Calculated properties

| crystal | symmetry | system | functional | remark | result |
|---|---|---|---|---|---|
| orthorhombic VTiHf2O8 | Pmm2 | external pressure of 4.5 GPa | DFT-PBEsol | - | cell volume per atom 12.0 A^3/atom |
| tetragonal InAcOSe2 | P4/nmm | constrained to the AcInOS2 lattice | RS-DDH | - | calculated E_g 1.51 eV |
| trigonal MoWNbS6 | P3m1 | uniaxially strained by +1.5% along [11-20] | GFN1-xTB (tight binding) | doubtful: it relaxed to a cell whose proportions differ from the given one's by over 8% | N(E) within ~0.2 eV of E_F 0.503 states/eV per atom; E_strain 1.723 meV per atom; σ (uniaxial, tension positive) 2.057 GPa |
| Ni2W2Si3Ge | P4mm | +3% shear strain between [100] and [001] | DFT-PBEsol | - | N(E) within ~0.2 eV of E_F 0.743 states/eV per atom; E_strain 1.476 meV per atom; stress in shear 1.228 GPa |